When TiHfMg₂ [R3m, no. 160] is calculated with r²SCAN, the volume is 21 Å³/atom.